DFT results

Compound	Space group	System	Method	Remark	Result
body-centered cubic Mg	-	-	PBE+D3	-	DOS within ~0.2 eV of EF 0.380 states/eV per atom; total energy relative to the hexagonal close-packed (A3) phase 34.07 meV per atom
CaMg2Mn2O7	Cmc21	-	r²SCAN	-	magnetic moment 0.50 μB per atom
Mg3Sb2P4	P-43m, #215	+1.2% equibiaxial strain in (001)	MACE-MPA-0 (machine-learned potential)	-	atomic volume 25.8 Å^3/atom
ordered Ge0.5Si2.5N4	I-4, #82	at 4 gigapascals	PBE0@PBE	-	calculated bandgap 5.97 eV
ordered Nb0.75Ta0.25C	R-3m, #166	constrained to the Zr3TaC4 lattice	GGA-PBEsol	-	DOS within ~0.2 eV of EF 0.433 states/eV per atom
ordered PbS0.5Se0.5	P4/nmm, #129	shear strain of +2.25% between the [100] and [001] directions	rVV10	doubtful	smallest first-neighbour distance of sulfur 2.998 Å
InGa2Sb3	Imm2, #44	+1% equibiaxial strain in (001)	PBE+D3(BJ)	-	E_strained − E_unstrained 1.256 meV per atom; average in-plane stress (tensile positive) 0.648 GPa
BiSb3Se6	-	sheet	GGA-PBE	-	conduction band minimum below the vacuum level 5.00 eV